DFT results

compound, system, functional, remark, "lower estimate of log10 of the relative uptake rate, Ru(0001) vs. SiOCH, at T = 150 °C", "lower estimate of log10 of the relative uptake rate, Ru(0001) vs. SiOCH, at T = 250 °C", "lower estimate of log10 of the relative uptake rate, Ru(0001) vs. SiOCH, at T = 350 °C", "orders of magnitude by which uptake on Ru(0001) is faster than on SiOCH at 150 °C, upper limit", "orders of magnitude by which uptake on Ru(0001) is faster than on SiOCH at 250 °C, upper limit", "orders of magnitude by which uptake on Ru(0001) is faster than on SiOCH at 350 °C, upper limit"
"bare Ru(0001) versus methylated amorphous SiO2 (a model of SiOCH), with 2.8 Si-CH3 and 1.4 OH per nm²", "initial uptake of (1-ethyl-1,4-cyclohexadiene)(ethylbenzene)ruthenium after the inhibitor bis(dimethylamino)dimethylsilane (100 Pa; a layer with a one-molecule gap in each cell wherever it stays, which leaves SiOCH with none), 10 Pa precursor partial pressure", transition-state theory on rev-vdW-DF2//r2SCAN+rVV10 (no better than guessing on published processes), "this method missed its lab check on sticking probabilities; first steps on ideal surfaces, not a film's selectivity; one patch of a glass that a learned potential made; the limits are for a further step that takes 1 s or no time; the slab may have a lower form; this approach missed its lab check on selectivity; uptake on Ru(0001) is rough; uptake on SiOCH may be too low", 10.4, 6.1, 3.2, 15.8, 16.1, 15.4